ωB97M-V//ωB97X-D3(BJ) predicts that the gas-phase dissociation ZnCl2(thf) → ZnCl2 + THF (thf: tetrahydrofuran) (remark: not checked against measurements) has a BDE at 0 K of 0.79 eV. B2GP-PLYP-D3(BJ)//ωB97X-D3(BJ) predicts that the gas-phase dissociation TiCpH → TiH + Cp (remark: not checked against measurements) has a BDE at 0 K of 4.50 eV. PBE0-D3(BJ)//ωB97X-D3(BJ) predicts that the gas-phase dissociation P(tBu)Cl2 → PCl2 + tBu (remark: not checked against measurements) has a BDE at 0 K of 2.58 eV. r²SCAN-D4//ωB97X-D3(BJ) predicts that the gas-phase dissociation GeMe3(CH2tBu) → GeMe2(CH2tBu) + CH3 (remark: not checked against measurements) has a BDE at 0 K of 3.10 eV. B2GP-PLYP-D3(BJ)//ωB97X-D3(BJ) predicts that the gas-phase dissociation SiI(NMe2)3 → Si(NMe2)3 + I (remark: not checked against measurements) has a BDE at 0 K of 3.60 eV. ωB97M-V//ωB97X-D3(BJ) predicts that the gas-phase dissociation Nb(O)Me2 → Nb(O)Me + CH3 (remark: not checked against measurements) has a BDE at 0 K of 3.01 eV. ωB97M-V//ωB97X-D3(BJ) predicts that the gas-phase dissociation OsH4 → OsH3 + H (remark: not checked against measurements) has a BDE at 0 K of 2.93 eV. B2GP-PLYP-D3(BJ)//ωB97X-D3(BJ) gives the gas-phase dissociation MnCpF → MnF + Cp (remark: not checked against measurements) a BDE at 0 K of 3.30 eV.